Calculated properties

Compound & System & Functional & Remark & Result \\
\hline
transition state of the gas-phase reaction CoCp(CO)2 + SiF(OSiH3)3 → CoF(CO)2 + Si(OSiH3)3(cyclo[CHCHCHCHCH]) & triplet path, step 1 of 2; second reactant: a molecular model of a fluoride; surface modeled: silica & ωB97X-D3(BJ) & another of the model's groups binds in the highest saddle, which may lie too low & d(Si–C) for the bond formed by the reaction 2.04 Å; Mayer bond order of the Si–C bond formed in the reaction 0.79 \\
transition state for the gas-phase ligand-exchange reaction Pt(CH$_{2}$CHCH$_{2}$)$_{2}$ + Si$_{2}$H$_{6}$ → PtH(CH$_{2}$CHCH$_{2}$) + CH$_{2}$CHCH$_{2}$SiH$_{2}$SiH$_{3}$ & elementary reaction 2 of 2 in the spin-singlet route & ωB97X-D3(BJ) & - & d(Si–C) for the bond formed by the reaction 2.18 Å; Mayer bond order of the Si–C bond formed in the reaction 0.62 \\
product complex of the gas-phase ligand exchange Ni(CH2CHCH2)Cp + SiCl(CH3)3 → NiCpCl + Si(CH2CHCH2)(CH3)3 & spin-zero state & ωB97X-D3(BJ) & - & d(Si–C) for the bond formed by the reaction 1.89 Å; Mayer bond order of the Si–C bond formed in the reaction 1.02 \\
the transition state of the gas-phase ligand exchange SiHCl(CH3)2 + SiH4 → SiH2ClCH3 + SiH3CH3 & singlet path & ωB97X-D3(BJ) & - & distance between the Si and C atoms of the bond being made 2.06 Å; Mayer bond order between the bond-forming Si and C atoms 0.64 \\
intermediate in the aqueous oxidation of the Si-C bond of Si(OSiH3)(OH)2-CH3 (a cluster model of a low-k organosilicate) by peracetic acid & 3 further explicit waters, etchant at 1 mol/L, multistep oxidation; at this point: adduct & B3LYP-D4/C-PCM & - & Si–C distance to the leaving group 1.865 Å \\
the transition state of the gas-phase protolysis SiH2(CH3)(N(CH3)2) + H2 → SiH3N(CH3)2 + CH4 & singlet path & ωB97X-D3(BJ) & - & d(Si–C) of the breaking bond 2.16 Å; Si–C Mayer BO (bond being broken) 0.59; H···H distance (breaking bond) 1.10 Å; Mayer bond order of the breaking H-H bond 0.35; distance between the Si and H atoms of the bond being made 1.72 Å; Mayer bond order between the bond-forming Si and H atoms 0.43 \\
TS of the protolysis SiCl(CH$_{3}$)$_{2}$(OH)(g) + H$_{2}$O(g) → SiCl(CH$_{3}$)(OH)$_{2}$(g) + CH$_{4}$(g) & reaction path with spin multiplicity 1 & ωB97X-D3(BJ) & - & d(Si–C) of the breaking bond 2.15 Å; Si–C Mayer BO (bond being broken) 0.65; d(H–O) of the breaking bond 1.29 Å; H–O Mayer BO (bond being broken) 0.35; distance between the Si and O atoms of the bond being made 1.85 Å; Mayer bond order between the bond-forming Si and O atoms 0.79 \\
intermediate in the aqueous cleavage of the Si-C bond of Si(OSiH3)(OH)2-CH3 (a cluster model of a low-k organosilicate) by two HF & 3 further explicit waters, etchant at 1 mol/L, its parts already together, associative path; at this point: adduct & B3LYP-D4/C-PCM & - & Si–C distance to the leaving group 1.868 Å; silicon–fluorine distance in the new bond 1.742 Å; ∠(new bond, bond to LG) 94 degrees \\